DFT-PBEsol run on Na4AgI5 (Immm) finished: aggregate shear-wave velocity VS = 1.465 km/s, elastic Debye temperature θD = 154.5 K
DFT-r2SCAN run on Al₆PAs₃Sb₂ (No. 156) finished: mean atomic volume = 24.5 Å3/atom
DFT-PBEsol run on PbZn₃TeS₃ (No. 6) finished: formation energy per atom = -0.53 eV per atom
DFT-HSE06 run on Hf₂N₂S (No. 71), -3.6% strain along [010], no Poisson relaxation finished: theoretical minimum direct energy gap = 3.293 eV
DFT-PBEsol run on Mg3ZnSe2Te2 (R3m), on the lattice of Cd3ZnSe2Te2 (remark: without LO-TO splitting) finished: highest phonon wavenumber at q = 0 (without LO–TO splitting) = 297 cm^-1
PET-OMat-S (machine-learned potential) run on Sc₂InAlN₄ (No. 65) finished: formation energy per atom = -1.12 eV per atom
DFT-r2SCAN run on Zn₅SSe₃Te (No. 44) finished: mean atomic volume = 23.2 Å3/atom
PET-OMAD-S (machine-learned potential) run on Ca₄Cd (No. 87) finished: min. optical phonon freq. at Γ (imag. as negative) = 75.55 cm^-1
vdW-DF-cx run on Sc₂PdCu (No. 123) finished: N(E) within ~0.2 eV of EF = 0.777 states/eV per atom, average Fermi velocity = 4.678 10⁵ m/s
DFT-HSE06 run on InCdVBr6 (P312) (remark: without LO-TO splitting) finished: highest phonon wavenumber at q = 0 (without LO–TO splitting) = 203 cm^-1
PET-MAD-S 1.6 (machine-learned potential) run on Y₂Ag₅PtP₂ (No. 42) finished: aggregate shear-wave velocity VS = 2.055 km/s, elastic Debye temperature θD = 254.6 K
SevenNet-l3i5 (machine-learned potential) run on La₄In₄SeS (No. 12) finished: min. optical phonon freq. at Γ (imag. as negative) = 42.84 cm^-1
r2SCAN+D3(BJ) run on HfZrTiSe₆ (No. 149) (remark: without LO-TO splitting) finished: highest phonon wavenumber at q = 0 (without LO–TO splitting) = 261 cm^-1
DFT-PBEsol run on TaNi (No. 129) finished: mean atomic volume = 14.1 Å3/atom
DFT-r2SCAN run on KTlCu₄Nb₂S₈ (No. 6), (100) biaxial strain, ε = -1% finished: E_strain = 0.699 meV atom⁻¹, mean biaxial stress (tension positive) = -0.491 GPa
DFT-r2SCAN run on CeCo₂P₂ (No. 139) (remark: doubtful) finished: min. optical phonon freq. at Γ (imag. as negative) = 152.4 cm^-1